Within scalar-relativistic r2SCAN, a pair of neutral Re and Hg atoms in vacuum (lowest-lying electronic state obtained) is found to have a ΔE from the lowest to the next-lowest electronic configuration found at R = 2 Å of 0.03 eV, a ΔE from the lowest to the next-lowest electronic configuration found at R = 2.2 Å of 0.06 eV, a ΔE from the lowest to the next-lowest electronic configuration found at R = 2.4 Å of 0.19 eV, a ΔE from the lowest to the next-lowest electronic configuration found at R = 2.6 Å of 0.36 eV and a ΔE from the lowest to the next-lowest electronic configuration found at R = 2.8 Å of 0.55 eV.
a pair of neutral He and Ru atoms in vacuum (lowest-lying electronic state obtained) was studied in scalar-relativistic r2SCAN, where its ΔE from the lowest to the next-lowest electronic configuration found at R = 0.3 Å equals 0.15 eV, its ΔE from the lowest to the next-lowest electronic configuration found at R = 0.45 Å equals 0.81 eV, its ΔE from the lowest to the next-lowest electronic configuration found at R = 0.5 Å equals 0.57 eV, its ΔE from the lowest to the next-lowest electronic configuration found at R = 0.6 Å equals 0.24 eV, its ΔE from the lowest to the next-lowest electronic configuration found at R = 0.7 Å equals 0.09 eV and its ΔE from the lowest to the next-lowest electronic configuration found at R = 0.8 Å equals 0.09 eV.
a pair of neutral Sr and Nb atoms in vacuum (lowest-lying electronic state obtained) was studied in scalar-relativistic r2SCAN, where its ΔE from the lowest to the next-lowest electronic configuration found at R = 1.1 Å equals 0.16 eV, its ΔE from the lowest to the next-lowest electronic configuration found at R = 1.2 Å equals 0.49 eV, its ΔE from the lowest to the next-lowest electronic configuration found at R = 1.3 Å equals 0.50 eV, its ΔE from the lowest to the next-lowest electronic configuration found at R = 1.4 Å equals 0.11 eV, its ΔE from the lowest to the next-lowest electronic configuration found at R = 1.5 Å equals 0.21 eV and its ΔE from the lowest to the next-lowest electronic configuration found at R = 1.6 Å equals 0.44 eV.
Within scalar-relativistic r2SCAN, a pair of neutral Si and Tl atoms in vacuum (lowest-lying electronic state obtained) is found to have a ΔE from the lowest to the next-lowest electronic configuration found at R = 0.45 Å of 0.76 eV, a ΔE from the lowest to the next-lowest electronic configuration found at R = 0.5 Å of 0.41 eV, a ΔE from the lowest to the next-lowest electronic configuration found at R = 0.6 Å of 0.69 eV, a ΔE from the lowest to the next-lowest electronic configuration found at R = 0.9 Å of 0.14 eV, a ΔE from the lowest to the next-lowest electronic configuration found at R = 1 Å of 0.85 eV and a ΔE from the lowest to the next-lowest electronic configuration found at R = 1.8 Å of 0.56 eV.
Within scalar-relativistic r2SCAN, a pair of neutral S and Tl atoms in vacuum (lowest-lying electronic state obtained) is found to have a ΔE from the lowest to the next-lowest electronic configuration found at R = 0.3 Å of 0.01 eV, a ΔE from the lowest to the next-lowest electronic configuration found at R = 0.35 Å of 0.43 eV, a ΔE from the lowest to the next-lowest electronic configuration found at R = 0.4 Å of 0.48 eV, a ΔE from the lowest to the next-lowest electronic configuration found at R = 0.45 Å of 0.09 eV, a ΔE from the lowest to the next-lowest electronic configuration found at R = 0.5 Å of 0.52 eV and a ΔE from the lowest to the next-lowest electronic configuration found at R = 0.6 Å of 0.46 eV.
Within scalar-relativistic r2SCAN, a pair of neutral B and K atoms in vacuum (lowest-lying electronic state obtained) is found to have a ΔE from the lowest to the next-lowest electronic configuration found at R = 0.07 Å of 0.74 eV, a ΔE from the lowest to the next-lowest electronic configuration found at R = 0.1 Å of 0.51 eV, a ΔE from the lowest to the next-lowest electronic configuration found at R = 0.125 Å of 0.59 eV, a ΔE from the lowest to the next-lowest electronic configuration found at R = 0.2 Å of 0.43 eV, a ΔE from the lowest to the next-lowest electronic configuration found at R = 0.25 Å of 0.52 eV and a ΔE from the lowest to the next-lowest electronic configuration found at R = 0.45 Å of 0.82 eV.
Within scalar-relativistic r2SCAN, a pair of neutral V and Hf atoms in vacuum (lowest-lying electronic state obtained) is found to have a ΔE from the lowest to the next-lowest electronic configuration found at R = 1.8 Å of 0.58 eV and a ΔE from the lowest to the next-lowest electronic configuration found at R = 2 Å of 0.25 eV.
Within scalar-relativistic r2SCAN, a pair of neutral Ti and Zr atoms in vacuum (lowest-lying electronic state obtained) is found to have a ΔE from the lowest to the next-lowest electronic configuration found at R = 1.1 Å of 0.04 eV, a ΔE from the lowest to the next-lowest electronic configuration found at R = 1.2 Å of 0.40 eV, a ΔE from the lowest to the next-lowest electronic configuration found at R = 1.3 Å of 0.54 eV, a ΔE from the lowest to the next-lowest electronic configuration found at R = 1.4 Å of 0.50 eV, a ΔE from the lowest to the next-lowest electronic configuration found at R = 1.5 Å of 0.48 eV and a ΔE from the lowest to the next-lowest electronic configuration found at R = 1.6 Å of 0.46 eV.
Within scalar-relativistic r2SCAN, a pair of neutral Na and Re atoms in vacuum (lowest-lying electronic state obtained) is found to have a ΔE from the lowest to the next-lowest electronic configuration found at R = 0.8 Å of 0.39 eV, a ΔE from the lowest to the next-lowest electronic configuration found at R = 0.9 Å of 0.03 eV, a ΔE from the lowest to the next-lowest electronic configuration found at R = 1.2 Å of 0.37 eV, a ΔE from the lowest to the next-lowest electronic configuration found at R = 1.3 Å of 0.36 eV, a ΔE from the lowest to the next-lowest electronic configuration found at R = 1.4 Å of 0.16 eV and a ΔE from the lowest to the next-lowest electronic configuration found at R = 1.5 Å of 0.46 eV.
a pair of neutral He and Nb atoms in vacuum (lowest-lying electronic state obtained) was studied in scalar-relativistic r2SCAN, where its ΔE from the lowest to the next-lowest electronic configuration found at R = 0.4 Å equals 0.71 eV, its ΔE from the lowest to the next-lowest electronic configuration found at R = 0.45 Å equals 0.46 eV, its ΔE from the lowest to the next-lowest electronic configuration found at R = 0.5 Å equals 0.28 eV, its ΔE from the lowest to the next-lowest electronic configuration found at R = 0.6 Å equals 0.08 eV, its ΔE from the lowest to the next-lowest electronic configuration found at R = 0.7 Å equals 0.01 eV and its ΔE from the lowest to the next-lowest electronic configuration found at R = 0.8 Å equals 0.11 eV.
Within scalar-relativistic r2SCAN, an isolated pair of neutral Y and Bi atoms (lowest electronic state found) is found to have a ΔE from the lowest to the next-lowest electronic configuration found at R = 1.4 Å of 0.52 eV, a ΔE from the lowest to the next-lowest electronic configuration found at R = 1.5 Å of 0.57 eV, a ΔE from the lowest to the next-lowest electronic configuration found at R = 1.6 Å of 0.45 eV, a ΔE from the lowest to the next-lowest electronic configuration found at R = 1.8 Å of 0.15 eV, a ΔE from the lowest to the next-lowest electronic configuration found at R = 2 Å of 0.18 eV and a ΔE from the lowest to the next-lowest electronic configuration found at R = 2.2 Å of 0.42 eV.
a pair of neutral Hg and Pb atoms in vacuum (lowest-lying electronic state obtained) was studied in scalar-relativistic r2SCAN, where its ΔE from the lowest to the next-lowest electronic configuration found at R = 0.6 Å equals 0.53 eV, its ΔE from the lowest to the next-lowest electronic configuration found at R = 1.2 Å equals 0.66 eV, its ΔE from the lowest to the next-lowest electronic configuration found at R = 1.3 Å equals 0.47 eV, its ΔE from the lowest to the next-lowest electronic configuration found at R = 1.4 Å equals 0.77 eV, its ΔE from the lowest to the next-lowest electronic configuration found at R = 1.8 Å equals 0.95 eV and its ΔE from the lowest to the next-lowest electronic configuration found at R = 2 Å equals 0.93 eV.
an isolated pair of neutral K and I atoms (lowest electronic state found) was studied in scalar-relativistic r2SCAN, where its ΔE from the lowest to the next-lowest electronic configuration found at R = 1 Å equals 0.75 eV, its ΔE from the lowest to the next-lowest electronic configuration found at R = 1.1 Å equals 0.62 eV, its ΔE from the lowest to the next-lowest electronic configuration found at R = 1.2 Å equals 0.54 eV, its ΔE from the lowest to the next-lowest electronic configuration found at R = 1.3 Å equals 0.25 eV, its ΔE from the lowest to the next-lowest electronic configuration found at R = 1.4 Å equals 0.50 eV and its ΔE from the lowest to the next-lowest electronic configuration found at R = 1.5 Å equals 0.90 eV.
a pair of neutral Ar and Co atoms in vacuum (lowest-lying electronic state obtained) was studied in scalar-relativistic r2SCAN, where its ΔE from the lowest to the next-lowest electronic configuration found at R = 0.45 Å equals 0.81 eV, its ΔE from the lowest to the next-lowest electronic configuration found at R = 0.5 Å equals 0.25 eV, its ΔE from the lowest to the next-lowest electronic configuration found at R = 1 Å equals 0.02 eV, its ΔE from the lowest to the next-lowest electronic configuration found at R = 1.1 Å equals 0.94 eV, its ΔE from the lowest to the next-lowest electronic configuration found at R = 1.2 Å equals 0.24 eV and its ΔE from the lowest to the next-lowest electronic configuration found at R = 1.3 Å equals 0.22 eV.
Within scalar-relativistic r2SCAN, a pair of neutral Y and Re atoms in vacuum (lowest-lying electronic state obtained) is found to have a ΔE from the lowest to the next-lowest electronic configuration found at R = 0.35 Å of 0.19 eV, a ΔE from the lowest to the next-lowest electronic configuration found at R = 0.4 Å of 0.12 eV, a ΔE from the lowest to the next-lowest electronic configuration found at R = 1.5 Å of 1 eV, a ΔE from the lowest to the next-lowest electronic configuration found at R = 1.6 Å of 0.28 eV, a ΔE from the lowest to the next-lowest electronic configuration found at R = 1.8 Å of 0.88 eV and a ΔE from the lowest to the next-lowest electronic configuration found at R = 2 Å of 0.14 eV.
Within scalar-relativistic r2SCAN, an isolated pair of neutral Sr and Lu atoms (lowest electronic state found) is found to have a ΔE from the lowest to the next-lowest electronic configuration found at R = 0.35 Å of 0.82 eV, a ΔE from the lowest to the next-lowest electronic configuration found at R = 0.4 Å of 0.63 eV, a ΔE from the lowest to the next-lowest electronic configuration found at R = 0.45 Å of 0.53 eV, a ΔE from the lowest to the next-lowest electronic configuration found at R = 0.5 Å of 0.24 eV, a ΔE from the lowest to the next-lowest electronic configuration found at R = 0.6 Å of 0.19 eV and a ΔE from the lowest to the next-lowest electronic configuration found at R = 0.7 Å of 0.14 eV.